Y4SiPTe2 [P2/m], neutral Te vacancy (site 1 of 2), 32-atom cell by r²SCAN+SOC => density of states within about 0.4 eV of the Fermi energy 0.344 states/eV per atom
Fe4Rh4Ni5 [#2] by r2SCAN meta-GGA => density of states within about 0.4 eV of the Fermi energy 0.680 states/eV per atom, degree of spin polarisation around EF -35.51 %, maximum local spin moment 3.252 μ_B
TaW2MoP4 [#156], S at the P position (next to 3 Mo and 3 W), 1 in 16 by r²SCAN+D3(BJ)-ATM => density of states within about 0.4 eV of the Fermi energy 0.393 states/eV per atom
CsCl-type CoSi [#221], Mg at the Co position, 1 in 16 by DFT (PBEsol) => density of states within about 0.4 eV of the Fermi energy 0.711 states/eV per atom, degree of spin polarisation around EF -24.01 %, total spin moment ms of the cell 5.301 μ_B, maximum local spin moment 0.510 μ_B
MgRh3In2 [#123], Cd at the In position, 1 in 8 by r2SCAN meta-GGA => density of states within about 0.4 eV of the Fermi energy 0.305 states/eV per atom
Ba4FeBi3O12 [Im-3m] by r2SCAN meta-GGA (remark: doubtful) => density of states within about 0.4 eV of the Fermi energy 0.106 states/eV per atom, degree of spin polarisation around EF -24.69 %
ScPd14Zn [P4/mmm], neutral B interstitial, 32-atom cell by MS-PBEl => density of states within about 0.4 eV of the Fermi energy 0.940 states/eV per atom
TaNb2N3 [#44], O at the N position (site 4 of 4), 1 in 12 by DFT (PBEsol) => density of states within about 0.4 eV of the Fermi energy 0.129 states/eV per atom
Mg2PdAu4Zn [#123], Hg at the Au position, 1 in 16 by r2SCAN meta-GGA => density of states within about 0.4 eV of the Fermi energy 0.284 states/eV per atom
TiTaMo2 [#123], Zr at the Ta position, 1 in 8 by mBEEF => density of states within about 0.4 eV of the Fermi energy 1.226 states/eV per atom
SrY4Se5 [#166], Lu at the Y position (site 2 of 2), 25% Lu by DFT-LDA => density of states within about 0.4 eV of the Fermi energy 0.422 states/eV per atom
Ti3Nb2CN4 [#107], neutral missing Ti atom (site 3 of 3), 50-atom cell by r²SCAN+SOC => density of states within about 0.4 eV of the Fermi energy 0.367 states/eV per atom
Ba2CaPt7Al2 [#12], Cd at the Al position, 1 in 6 by HSE06 hybrid DFT => density of states within about 0.4 eV of the Fermi energy 0.303 states/eV per atom
ZrTi2C3 [#139], B at the C position (next to 2 Ti and 4 Zr), 1 in 15 by DFT (PBEsol) => density of states within about 0.4 eV of the Fermi energy 0.173 states/eV per atom
PdGa5 [I4/mcm] by r2SCAN meta-GGA (remark: doubtful) => density of states within about 0.4 eV of the Fermi energy 0.217 states/eV per atom
Ta3Nb3W2C4 [P3m1] by HISS => density of states within about 0.4 eV of the Fermi energy 0.270 states/eV per atom